DFT (PBEsol) run on RhCo₄Pt₃ (C2/m), (010) surface plane, 6.6 Å film finished: surface formation energy = 2.53 J m⁻²
PET-OMat-S (machine-learned potential) run on HgSnBi2 (R-3m), (11-20) surface, 4.4 Å film finished: surface formation energy = 0.18 J m⁻²
DFT-LDA run on Si7C (I-42m), (100) surface, 7.8 Å film (remark: doubtful: it includes the strain energy of another functional's geometry) finished: surface formation energy = 1.81 J m⁻²
DFT (PBEsol) run on LaPd₂Ga₂ (P4/nmm), (100) surface plane, 8.8 Å film finished: surface formation energy = 1.22 J m⁻²
PET-OMat-S (machine-learned potential) run on VNiGe (Pnma), (001) surface, 14.0 Å film finished: surface formation energy = 2.10 J m⁻²
SevenNet-l3i5 (machine-learned potential) run on Y₂Ni₂Sn (P4/mbm), (100) surface plane, 3.6 Å film finished: surface formation energy = 1.08 J m⁻²
DFT (r2SCAN) run on In₂Ga₂BAs₅ (I4̄m2), (100) surface plane, 4.0 Å film finished: surface formation energy = 0.48 J m⁻²
SevenNet-0 (machine-learned potential) run on ScRhCuAl (F4̄3m), (110) surface plane, 6.5 Å film finished: surface formation energy = 1.25 J m⁻²
DFT (r2SCAN) run on scheelite-type UGeO₄, (001) surface plane, 11.0 Å film finished: surface formation energy = 0.92 J m⁻²
hybrid DFT (HSE06) run on Pd₂In (C2/m), (110) surface plane, 11.1 Å film (remark: doubtful: it includes the strain energy of another functional's geometry) finished: surface formation energy = 1.43 J m⁻²
DFT-LDA run on Zr₃Pt₂PdZn₃ (P6̄2m), (101̄0) surface plane, 18.6 Å film (remark: doubtful: it includes the strain energy of another functional's geometry) finished: surface formation energy = 2.49 J m⁻²
MACE-MPA-0 (machine-learned potential) run on Sn4SeTe3 (P2/c), (110) surface, 11.1 Å film finished: surface formation energy = 0.15 J m⁻²